Q: What does rev-vdW-DF2 give for an adlayer of dmap on Al-terminated NiAl(100) (1.0 nm² cell, dmap: 1-dimethylamino-2-propoxide)?
A: The eΦ at an adsorbate coverage of 1.0 per nm² is 2.85 eV, the Δq_Bader per adsorbate (mean, negative for electron gain) at 1.0 nm⁻² is -1.10 e, the eΦ at an adsorbate coverage of 2.0 per nm² is 2.06 eV, the Δq_Bader per adsorbate (mean, negative for electron gain) at 2.0 nm⁻² is -1.14 e, the eΦ at an adsorbate coverage of 3.0 per nm² is 2.33 eV and the Δq_Bader per adsorbate (mean, negative for electron gain) at 3.0 nm⁻² is -1.01 e.

Task: estimate the rev-vdW-DF2 result for the iridium (100) surface with adsorbed Al(CH₃) (1.19 nm² surface supercell).
Answer: eΦ at an adsorbate coverage of 0.8 per nm² 5.56 eV, Δq_Bader per adsorbate (mean, negative for electron gain) at 0.8 nm⁻² 1.38 e, eΦ at an adsorbate coverage of 6.7 per nm² 5.10 eV, Δq_Bader per adsorbate (mean, negative for electron gain) at 6.7 nm⁻² 1.35 e, eΦ at an adsorbate coverage of 8.4 per nm² 5.03 eV and Δq_Bader per adsorbate (mean, negative for electron gain) at 8.4 nm⁻² 1.36 e

Q: What does rev-vdW-DF2 give for SiF/Ti₅Si₃(0001), Si/Ti-terminated surface (1.44 nm² surface supercell) (remark: a forced packing, past saturation; the program warned about an electronic state)?
A: The eΦ at an adsorbate coverage of 15.3 per nm² is 6.85 eV and the Δq_Bader per adsorbate (mean, negative for electron gain) at 15.3 nm⁻² is -0.20 e.

Task: estimate the r2SCAN result for an isolated [001] nanowire with a diameter of 0.93 nm, made of zirconium disilicide [Cmcm, orthorhombic] (wire stoichiometry Zr₅Si₁₀, 15 atoms in the 1D unit cell) (remark: this method missed its lab check on elements' work functions; partly reconstructed from the ideal cut; magnetic here, unlike the bulk, perhaps spuriously).
Answer: WF 4.05 eV

Task: estimate the PBEsol on rescaled r2SCAN geometries result for a freestanding (110) thin film (t = 0.72 nm) of AlSc [Pm3̄m, cubic] (number of atomic layers N = 3) (remark: this method missed its lab check on elements' work functions).
Answer: WF 4.00 eV

Q: What does r2SCAN+rVV10 give for initially bare Rh(100), after adsorbing 13.9 N per nm² (1.15 nm² cell) (remark: a rebuilt layer, which a real surface needn't reach; its electronic state is in doubt; r2SCAN+rVV10's magnetism here may be an artefact; this method missed its lab check on level shifts)?
A: The φ is 5.50 eV and the ΔΦ relative to the unmodified surface is 0.29 eV.

Q: What does rev-vdW-DF2 give for an adlayer of RuCp on Al/Ru-terminated RuAl(110) (1.77 nm² cell)?
A: The eΦ at an adsorbate coverage of 3.9 per nm² is 3.62 eV and the Δq_Bader per adsorbate (mean, negative for electron gain) at 3.9 nm⁻² is -0.42 e.

Task: estimate the RPBE on rescaled r2SCAN geometries result for an isolated [100] nanowire with a diameter of 0.94 nm, made of osmium monosilicide [Pm3̄m, cubic] (wire stoichiometry Os₈Si₈, 16 atoms in the 1D unit cell) (remark: this method missed its lab check on elements' work functions).
Answer: WF 4.55 eV